1. ordered MoSe1.5Te0.5 in R3m, neutral V_Se (site 1 of 3), 24-atom cell, chemical potentials of the pure elements: hybrid DFT (HSE06) (remark: doubtful: it includes the strain energy of another functional's geometry) formation energy E_f 3.23 eV